Zr3HfSe2Te6 (P2/m, no. 10), under biaxial strain of +2.4% in the (010) plane | r²SCAN+rVV10 | unit-cell parameter a: 9.720 Å | unit-cell parameter b: 3.914 Å | c lattice constant: 9.847 Å | density: 6.098 g/cm^3 | average nearest-neighbor distance: 2.812 Å | minimum first-shell coordination distance d_min of Te: 2.890 Å
TiSnS2Se2 (Cm), -1.6% uniaxial strain along [010] | r²SCAN+D3(BJ) | unit-cell parameter a: 13.69 Å | unit-cell parameter b: 3.528 Å | c lattice constant: 6.443 Å | density: 4.707 g/cm^3 | average nearest-neighbor distance: 2.505 Å | minimum first-shell coordination distance d_min of Sn: 2.556 Å
Cs2LuInI6 (I4/mmm) | r2SCAN meta-GGA | unit-cell parameter a: 8.876 Å | c lattice constant: 12.57 Å | density: 4.416 g/cm^3 | average nearest-neighbor distance: 3.298 Å
AgLiIn2Te4 (C2) | DFT (PBEsol) | unit-cell parameter a: 9.075 Å | unit-cell parameter b: 12.63 Å | c lattice constant: 6.418 Å | density: 5.454 g/cm^3 | average nearest-neighbor distance: 2.745 Å
La2Ni4GeSb3 (P-4m2, no. 115) | r2SCAN meta-GGA | unit-cell parameter a: 4.412 Å | c lattice constant: 9.966 Å | density: 8.136 g/cm^3 | average nearest-neighbor distance: 2.680 Å
Sr6In2O (Fm-3m, no. 225) | r2SCAN meta-GGA | unit-cell parameter a: 10.68 Å | density: 4.209 g/cm^3 | average nearest-neighbor distance: 2.841 Å
Hf4TiAl3 (Fmmm) | r2SCAN meta-GGA | unit-cell parameter a: 6.157 Å | unit-cell parameter b: 7.930 Å | c lattice constant: 12.36 Å | density: 9.275 g/cm^3 | average nearest-neighbor distance: 2.925 Å | minimum first-shell coordination distance d_min of Ti: 2.948 Å
CuBeSe2 (I-42d, no. 122), -0.5% axial strain in the [110] direction | r2SCAN meta-GGA | unit-cell parameter a: 5.348 Å | c lattice constant: 10.45 Å | density: 5.122 g/cm^3 | average nearest-neighbor distance: 2.265 Å | minimum first-shell coordination distance d_min of Cu: 2.369 Å | longest Cu bond length in the first coordination shell: 2.370 Å